First-principles data

According to PBE0-D3(BJ)/SMD//B3LYP-D4, the aqueous cleavage of the Al-O bond of Al(OH)2(H2O)-OSi(OH)3 (a cluster model of a silicate of Al) by water (helped by NH3) (3 further explicit waters, etchant at 1 mol/L, hydrolysis) (remark: this method missed its lab check; includes the metal's uptake of water; the metal may hold too few waters; forms with a further bridge, which can be much lower, were left out) has a free-energy level of the transition state relative to the separated reactants, Al-O bond scission with H transfer, 25 °C of 24.0 kJ/mol.

At the r2SCAN+rVV10//rev-vdW-DF2 level, the reaction COOH* → COH* + O* on Ir(100) (remark: not checked against measurements) shows a reaction energy at infinite separation of the adsorbed species of 0.19 eV.

At the r2SCAN ΔSCF on r2SCAN+rVV10 geometries level, a Cl atom (bonded to Si) of intact adsorbed Si2Cl6 on TaN(100) (cubic, clean, distorted) (coverage 0.65 per nm²) (remark: its lab check passed, but had no case like this; the thin slab distorts; the surface is metastable, as it has a lower form; partly dissociated, with a bond stretched by over 18%; the slab is probably too thin, so it may be 0.4 eV off; a charge-transfer final state, so the main line may lie higher) shows a Cl 2p3/2 binding energy (referenced to the Fermi level, calibrated to one measured line) of 199.84 eV.

According to HSE06 hybrid DFT, interstitial O near the interface of SiO2 on the polar faces of 4H-SiC (model 3) (2.8 Å into the amorphous SiO2 from interface 1, the Si face, (0001), of 4H-SiC against SiO2, bonded to 2 Si at charge 0, bonded to 2 Si at charge -2) (remark: one site in one model) has a total spin magnetic moment (q = -2) of 0.00 μB, a closest-neighbor bond length of the O atom, to Si, charge state -2 of 1.674 Å and a partial charge of the oxygen atom from intrinsic atomic orbitals, charge state -2 of -0.95 e.

According to DFT-LDA, the polar Pca2₁ phase of HfO2 with 6.25 cat.% La and compensating vacancies on 1.56% of O sites ((111) film at +3% biaxial strain, one quasi-random Hf30La2O63 cell, single domain, axis 1 the long one and 3 along the polarization as counted from fluorite) (remark: not checked against measurements) has an elastic constant C44 of 76 GPa, an elastic constant C55 of 45 GPa and an elastic constant C66 of 82 GPa.

According to HSE06 hybrid DFT, a defect pair of a native oxygen interstitial and a native oxygen interstitial in C-type yttrium oxide (charge +1, spin 1/2, about C1 symmetry, nucleus: Y with 6 O at 2.16 to 2.32 Å, 2.3 Å from the atom with the most spin) has a Voronoi atomic spin population ρ of -0.004 electrons, an integrated s spin density inside the atomic PAW sphere of -0.001 electrons, a p-orbital spin population in the atom's PAW sphere of -0.002 electrons and an atomic d spin population ρ_d (PAW sphere) of -0.005 electrons.

According to HSE06 on r2SCAN geometries, an O atom (bonded to 3 Ga; 2.43 Å from the defect) at interstitial H (charge +1; as a hydroxyl; nearest metals Ga at 2.4 Å, Ga at 2.4 Å, Ga at 2.5 Å, Ga at 2.5 Å and Ga at 2.6 Å) in Ga2O3 in the amorphous phase (remark: such values missed their lab check; a learned potential made the glass) has a ¹⁷O quadrupolar coupling constant C_Q of 6.05 MHz.

According to r2SCAN meta-GGA, O trapped at a vacancy of N in ZrN (Fm-3m) (O next to 6 Zr, including the vacancy's formation, O taken from H2O with release of H2, removed N referred to the pure element) (remark: not checked against measurements) has a heat of solution without zero-point correction of 1.08 eV and a ZPE-corrected solution energy of 0.84 eV.

At the r2SCAN molecular dynamics level, the recoil ejection of H from the surface of α-Al2O3(0001), hydroxylated (bridging OH: 15.3 per nm²) (kick along the outward normal to the H atom, which has 1 H-O bond to the surface and is outermost, 1.37 nm² cell at 0 K, one trajectory after a recoil of 5.321 eV) shows a potential energy gained by the system at time 1.87 fs of 2.55 eV, a potential energy gained by the system at time 4.96 fs of 4.48 eV, a potential energy gained by the system at time 10.49 fs of 4.91 eV, a potential energy gained by the system at time 17.9 fs of 5.02 eV and a potential energy gained by the system at time 26.05 fs of 5.06 eV.

According to r2SCAN+rVV10, a free-standing (010) film of 6 cation layers cut from polar orthorhombic (Pca21) Hf0.5Zr0.5O2 (polar axis c, Hf and Zr in alternate planes, 2×1 cell, bare, doped with 1 Ti for Hf per 53 Å² cell, dopants in the second cation layer) (remark: this method missed its lab check) has a segregation energy relative to the slab center (negative = favorable) of -0.364 eV per Ti.

According to r2SCAN meta-GGA, an In atom (bonded to 6 O at 2.10 to 2.27 Å) in amorphous oxide of In and Ga in the atomic ratio 2:1 (defect-free, quenched sample 5) (remark: such values missed their lab check, which had only other elements; a learned potential made the glass) has a quadrupole coupling constant C_Q of ¹¹⁵In of 228 MHz and a η_Q of 0.08.

According to binary-encounter-Bethe (BEB) theory on G0W0 levels//ωB97X-D3(BJ), gaseous ZnMe(OPh) (name: methyl(phenoxo)zinc) (remark: not checked against measurements) has an E(σ_max) for electron-impact ionization of 78 eV.

According to r2SCAN+rVV10//rev-vdW-DF2, SiBr3* → SiBr2* + Br* on the Mo/Si-terminated (110) surface of tetragonal MoSi2 (remark: not checked against measurements) has a reaction energy at infinite separation of the adsorbed species of -0.38 eV.

According to DD-RSH-CAM, magnesium-site iron in cubic MgSe4Zn3 (P-43m) (an ordered alloy) (remark: this method missed its lab check on levels) has a no-phonon line energy for electron trapping by the defect in charge state +1 of 2.55 eV, a relaxation energy for electron capture in charge state +1 of 0.31 eV, a mean phonon energy E_ph for capture of an electron by the +1 charge state of 26 meV, a lower-bound Huang-Rhys factor for capture of an electron by the defect with charge +1 of 12.1, a classical CC-diagram barrier to nonradiative electron trapping by a defect of charge +1 of 4.03 eV and a PL band maximum ħω_max for radiative capture of a CBM electron in charge state +1 of 2.24 eV.

According to HSE06-D3(BJ)//r2SCAN+rVV10, the reaction Si4H10(g) → Si2H5* + Si2H5* (dissociative adsorption; Si2H5 goes to the Ge rest atom and Si2H5 to the Ge adatom) at an adatom and the nearest rest atom (bare Ge and bare Ge) on adatom-reconstructed clean Ge(111)-2×2 (1.66 nm² cell) (remark: r2SCAN+rVV10 missed its lab check on barriers) has a forward reaction barrier from the adsorbed state of 0.67 eV, a transition-state energy relative to the separated reactants of -0.23 eV, a backward reaction barrier of 1.69 eV and an effective energy barrier (largest climb from any state to any later state on the path) of 0.67 eV.

According to HSE06 hybrid DFT, Zn on C's site in C (Fd-3m) (net spin 2 μB at charge 0 and 1 μB at charge -1) (remark: the spin is unsure; such energies were too low in their lab check) has an E_em^vert (e⁻ capture, initial q = 0) of 3.20 eV, an E_opt (vertical), electron photoionization to the conduction band from charge -1 of 3.52 eV, a vertical luminescence energy for valence-band hole capture, initial defect charge -1 of 1.77 eV and a vertical excitation energy from the VBM to the defect level, initial charge state 0 of 2.09 eV.

According to r2SCAN+rVV10, the band of the Ge-H stretch of GeH bonded to Ge and two Si (one mode per cell) at the reacting site after the step SiH3CH3(g) → SiH2CH3* + H* (at two bonded surface atoms (bare Ge and bare Ge)) on otherwise H-covered Si(110) (1.3 nm² cell) (remark: the product may have lower forms) has a harm. freq. of 2048 cm^-1, a Morse estimate of the anharmonic vibrational wave number of 1968 cm^-1 and a harmonic band position after H → D exchange of 1458 cm^-1.

According to DD-r2SCAN, a defect pair of hafnium-site tantalum and an interstitial hydrogen atom in HZO (Pc) (net spin 0 μB at charge -2 and 1 μB at charge -3) (remark: the host also self-traps holes; such values missed their lab check) has a vertical luminescence energy for valence-band hole capture, initial defect charge -3 of 4.68 eV and a vertical excitation energy from the VBM to the defect level, initial charge state -2 of 6.27 eV.

According to HSE06 hybrid DFT, a defect pair of silicon-site magnesium and an interstitial potassium atom in low quartz (silica) (charge 0, spin 1/2, about C1 symmetry, nucleus: O with 1 Si at 1.61 Å, 1 Mg at 2.03 Å and 1 K at 2.43 Å, 2.37 Å from the atom with the most spin) (remark: HSE06, which gave the structure, may spread the hole too far) has a Fermi contact hyperfine coupling a_iso of ¹⁷O of -77.2 MHz, an A_dip(¹⁷O) (A∥ = A_iso + 2A_dip) of -55.7 MHz, an oxygen-17 quadrupole coupling constant (QCC) of -6.16 MHz, a quadrupolar asymmetry parameter η_Q of 0.87, a Voronoi atomic spin population ρ of 0.348 electrons and an integrated s spin density inside the atomic PAW sphere of 0.012 electrons.

According to HSE06 on r2SCAN geometries, an In atom (with a share of the trapped electrons; neighbours O at 2.05, 2.10 and 2.13 Å; nearest metal In at 2.75 Å; 1.56 Å from the defect) at an O vacancy with one H 2.5 Å away (charge -1; as H on metal; the missing O was bonded to 3 In; the metals nearest to the vacant site are In at 1.6 Å, In at 1.9 Å, In at 2.2 Å, Ga at 3.2 Å and In at 3.5 Å) in amorphous oxide of In and Ga in the atomic ratio 1:1 (remark: such values missed their lab check, which had only other elements; a learned potential made the glass; metals trap two of the electrons, and in HSE06 such forms are almost never as stable as charge +1) has a quadrupole coupling constant C_Q of ¹¹⁵In of -273 MHz and a η_Q of 0.58.

At the rev-vdW-DF2 level, the elementary step AlBrI* → AlBr* + I* on D0₂₃-type ZrAl3(110) with Al termination shows a transition-state Al–I bond length for the bond being broken of 3.06 Å, an imaginary frequency of the transition state (magnitude, rigid slab) of 30 cm^-1, a q_ads(TS), net Bader charge of -0.78 e and a ZPE difference between transition state and initial state of -0.01 eV.

At the DD-PBE0 on HSE06 geometries level, silicon-site palladium in zinc-blende GeSi (an ordered alloy, charge -1, spin 1/2, about C1 symmetry, nucleus: Pd with 4 Ge at 2.39 to 2.42 Å, part of the defect and with the most spin) (remark: transition-metal guests' couplings missed their lab check; not the lowest state that a search found; the ground state is unsure; sensitive to the k-mesh; the orbital term is left out, and may be large) shows a Fermi contact hyperfine coupling of ¹⁰⁵Pd of 7.18 MHz and a Pd-105 anisotropic hf coupling b (A_parallel = a_iso + 2b) of -18.5 MHz.

At the r2SCAN meta-GGA level, N on C's site next to O on C's site in 4H-SiC (P63mc) (on the hexagonal site of C and the quasi-cubic site of C, net spin 1 μB at charge 0 and 0 μB at charge -1, in a metastable form at charge 0) (remark: one charge is never the lowest (negative U); it has rearranged away from the named sites; this method missed its lab check) shows an acceptor ionization energy (0/1-) of 2.35 eV and a transition level ε(0/1-) measured down from the CBM of 0.25 eV.

At the HSE06 on r2SCAN+rVV10 geometries level, polar orthorhombic (Pca21) Hf0.5Zr0.5O2 with uncompensated vacancies on 1.56% of the O sites (clamped to the polar phase's (001) plane at 0% biaxial strain, in its own lowest orientation, one quasi-random Hf16Zr16O63 cell) (remark: not checked against measurements) shows a ΔE vs. polar Pca21 film of 0.0 meV per formula unit.

At the r2SCAN+rVV10 level, polar o-Hf0.5Zr0.5O2 co-doped on the cation sublattice with Sr (3.12%) and W (3.12%) (stress-free, one quasi-random Hf15Zr15SrWO64 cell, lowest unconstrained path found for polarization reversal in 32 formula units) shows a V_TS per cation of 33.68 Å^3 and a calculated bandgap energy (at the transition state) of 3.29 eV.

According to r2SCAN meta-GGA, an O atom (bonded to 3 In and 1 Zn at 2.02 to 2.24 Å) in amorphous oxide of In and Zn in the atomic ratio 1:1 (defect-free, quenched sample 6) (remark: such values missed their lab check; a learned potential made the glass) has a ¹⁷O quadrupolar coupling constant C_Q of 2.34 MHz and a η_Q of 0.59.

According to r2SCAN meta-GGA, an O atom (neighbours Ga at 1.84 Å (which has 3 O), In at 2.10 Å (6 O), In at 2.17 Å (5 O); 3.07 Å from the defect) at an O vacancy with one H 2.9 Å away (charge 0; as H on metal; the missing O was bonded to 2 In, 1 Ga and 1 Zn; the metals nearest to the vacant site are Ga at 1.6 Å, In at 2.2 Å, In at 2.3 Å, Zn at 2.4 Å and Ga at 3.2 Å) in amorphous InGaZnO_x (In/Ga/Zn molar ratio 3/1/1) (remark: not checked against measurements; a learned potential made the glass; the structure isn't a minimum in HSE06; it may ionize in a larger cell; this form is never the stable one in HSE06) has an oxygen-17 isotropic hyperfine coupling (HFC) of -42.5 MHz, a principal ¹⁷O HFCC (smallest in magnitude) of -32.5 MHz, an oxygen-17 principal hyperfine parameter A of intermediate magnitude of -32.6 MHz and a ¹⁷O HFC tensor principal value of greatest magnitude of -62.2 MHz.

At the r2SCAN+rVV10 level, the band of the Al-N stretch of NH2 bonded to Al (2 modes per cell) at the reacting site after the step N-H* + Hf(NMe2)4 → N-Hf(NMe2)3* + HNMe2 on AlN(10-10), with one NH2 on each top Al and one H on each top N (0.9 nm² cell) (remark: not checked against measurements; noisy force constants; the product may have lower forms) shows an integrated IR absorption intensity per cell, polarised along the surface normal of 25 km/mol.

At the r2SCAN on r2SCAN+rVV10 geometries level, an F atom (bonded to C, and to Hf of the surface) of intact adsorbed CHF3 on bare, unpassivated (-111) surface of the monoclinic polymorph of HfO2 (coverage 0.76 per nm²) shows an atoms-in-molecules (AIM) charge on F in the ground state of -0.68 e, a net Bader charge of the core-ionized fluorine atom, core-hole charge included of 0.04 e and a number of electrons gained by the adsorbate on core-hole formation from Bader analysis, which overestimates the charge transfer of 0.10.

At the LAK on r2SCAN geometries level, an O atom (bonded to 1 In, 1 Ga and 1 Zn; 2.72 Å from the defect) at an O vacancy with one H 3.0 Å away (charge -1; as H on metal; the missing O was bonded to 1 In and 2 Zn; the metals nearest to the vacant site are In at 1.5 Å, Zn at 1.7 Å, Zn at 2.6 Å, Ga at 3.1 Å and Zn at 3.1 Å) in amorphous InGaZnO_x (In/Ga/Zn molar ratio 1/1/4) (remark: such values missed their lab check; a learned potential made the glass; metals trap two of the electrons, and in HSE06 such forms are almost never as stable as charge +1; the sign means little, as η is near 1) shows a ¹⁷O quadrupolar coupling constant C_Q of 4.72 MHz.

At the optB88-vdW on rev-vdW-DF2 geometries level, an ordered monolayer of the phosphonic acid C7H9O3P (R-PO(OH)2 → RPO3H* + H*, R = benzyl, H* on a surface anion) on bare GaN(10-10) (remark: not checked against measurements; a small difference, which magnifies errors; at one density or more, protons moved, so the layer isn't quite the equation's product) shows a reaction energy per additional molecule as coverage goes from 2.43 to 3.04 nm⁻² (negative if favourable) of -5.2 eV and a reaction energy per additional molecule as coverage goes from 3.04 to 4.06 nm⁻² (negative if favourable) of -2.0 eV.

At the r2SCAN meta-GGA level, a Zn atom (bonded to 4 O; 2.43 Å from the defect) at interstitial H (charge -1; as a hydroxyl; nearest metals Ga at 2.3 Å, Zn at 2.4 Å, In at 3.0 Å, Ga at 3.1 Å and In at 3.1 Å) in amorphous InGaZnO_x (In/Ga/Zn molar ratio 1/1/2) (remark: not checked against measurements; a learned potential made the glass; it may ionize in a larger cell; metals trap two of the electrons, and in HSE06 such forms are almost never as stable as charge +1; without the cell's charged background, about 0.2 eV higher per unit of positive charge; with the core hole its sign may differ) shows an initial-state Zn 1s core-level binding energy shift relative to the Zn average in the defect-free film of -0.04 eV and an initial-state Zn 1s core-level binding energy shift relative to the same atom in the defect-free structure of -0.27 eV.